CH₃CCH on Mo(110) by r2SCAN+rVV10//rev-vdW-DF2 (remark: the same calculation in rev-vdW-DF2 missed its lab check) → Ead (negative = bound) -4.36 eV, formation energy w.r.t. CH₄(g) + H₂(g) 0.95 eV
aluminum(III) oxide (R3̄c), (011̄2) cleavage through a layer of interstitial H, corundum-type structure, 8.2 H per nm² or 2 per primitive cell of the plane, neutral cell, cut between atomic planes 1.35 Å apart, with O outermost on both sides by r²SCAN (remark: on a k-mesh that may miss the band edges) → calculated Eg with the two halves rigidly pulled apart by 2.2 Å 3.43 eV
α-cristobalite SiO₂(101) with 4.9 Q3 silanols (single Si-OH) per nm², reaction O-AlMe(OiPr)* + O3 → O-Al(OiPr)(OOOMe)* (oxidant's insertion; following O-H* + AlMe2(OiPr) → O-AlMe(OiPr)* + CH4; the grafted Al is bonded to one O and one OH of the surface), 1.63 nm² cell by r2SCAN+rVV10 → new Al-O bond length in the product 1.79 angstrom, new C-O bond length in the product 1.42 angstrom
3C-carborundum (F4̄3m), Zr replacing C, charge +2, Zr relaxed off the site, like an interstitial beside a vacancy, no free-carrier scattering, 1e20 defects/cm³ by r2SCAN + T-matrix and Boltzmann transport (remark: this method missed its lab check on dopants that give free carriers; the defect's scattering is probably a little low) → mode-averaged phonon-defect scattering rate at ν = 2 THz 1.3 ns⁻¹, mode-averaged phonon-defect scattering rate at ν = 3 THz 9.8 ns⁻¹, mode-averaged phonon-defect scattering rate at ν = 4 THz 68 ns⁻¹, mode-averaged phonon-defect scattering rate at ν = 6 THz 440 ns⁻¹, mode-averaged phonon-defect scattering rate at ν = 8 THz 240 ns⁻¹, mode-averaged phonon-defect scattering rate at ν = 12 THz 200 ns⁻¹
NH₃ binding to [Ti(H₂O)₆]³⁺ in water (giving [Ti(NH₃)(H₂O)₅]³⁺ + H₂O) by PBE0-D3(BJ)/SMD//B3LYP-D4 with 12 explicit outer waters (remark: the same calculation in ωB97M-V/SMD missed its lab check; the method's mean absolute error on like measurements is 2.2 log units) → log10 of the stability constant at 25 °C 2.2
Si₂N₂O (amorphous), reaction Si-N + H2O → Si-OH + H-N of one molecule with one Si-N bond, at one 1.87 Å bond picked for a low product, with the attacked Si bonded to 1 O and 3 N, and the leaving N to 3 Si at angles of 89° and 153° to the bond by PBE0-D3(BJ) on r2SCAN+rVV10 geometries (remark: a learned potential made the glass; the highest of 2 saddles; a higher saddle may lie on the way) → calculated Γ-point band gap of the cell at the transition state 5.11 eV
amorphous In-Ga-Zn oxide (In:Ga:Zn = 1:1:4), Zn atom (bonded to 3 O; to 4 O without the defect; 1.91 Å from the defect) at an O vacancy (charge 0; the missing O was bonded to 4 Zn; nearest metals Zn at 1.5 Å, Zn at 1.8 Å, Zn at 1.9 Å, Zn at 2.8 Å and Zn at 3.3 Å) by HSE06 on r2SCAN geometries (remark: such values missed their lab check; a learned potential made the glass) → ⁶⁷Zn quadrupolar coupling constant C_Q 17.1 MHz
indium gallium zinc oxide (P2/m), H–F complex (Hᵢ–Fᵢ), with its cations ordered, net spin 1 μB at charge +1 and 0 μB at charge 0 by r²SCAN (remark: the same atoms are lower as another defect; one charge would lose its carrier to a band; from an extrapolated curve; such values missed their lab check) → reorganisation energy λ for q = +1, starting at the q = 0 equilibrium geometry 0.87 eV, Huang–Rhys factor for lattice relaxation after the charge-state change 0 → +1, evaluated in charge state +1 36
the gas-phase ligand exchange Ir(C2H4)2Cp + AlH3 → IrH(C2H4)2 + AlH2Cp by transition-state theory with Eckart tunneling on ωB97M-V//ωB97X-D3(BJ) (remark: not checked against measurements; one step's saddle wasn't found in DFT) → log₁₀ of the second-order rate constant (cm³ molecule⁻¹ s⁻¹) in the infinite-pressure limit at 100 °C -22.4, log₁₀ of the second-order rate constant (cm³ molecule⁻¹ s⁻¹) in the infinite-pressure limit at 200 °C -19.2, log₁₀ of the second-order rate constant (cm³ molecule⁻¹ s⁻¹) in the infinite-pressure limit at 300 °C -17.8, log₁₀ of the second-order rate constant (cm³ molecule⁻¹ s⁻¹) in the infinite-pressure limit at 400 °C -17.1
gaseous SiMe2F, name: fluorodimethylsilicon by ωB97X-D3(BJ) → zero-point energy correction 2.074 eV
polar orthorhombic (Pca21) ZrO2, (001) film at -3% biaxial strain, uniform polarization reversal with oxygen crossing the cation planes, through Pbcm by r2SCAN+rVV10 (remark: this method missed its lab check; real films switch at far lower fields) → intrinsic coercive field from the maximum slope of the switching path, forward 13.1 MV/cm, theoretical intrinsic coercivity from the steepest slope of the polarization-reversal path, backward 13.1 MV/cm
N_O defect in a-Ga-Zn-O (Ga/Zn = 1/2), at an O site originally bonded to Ga at 1.83 Å, Ga at 1.85 Å, Zn at 1.99 Å by HSE06 (remark: a learned potential made the glass; not checked against measurements, and a related check on crystals missed; a single hole may be bound too weakly; one site in one model) → effective correlation energy U 0.04 eV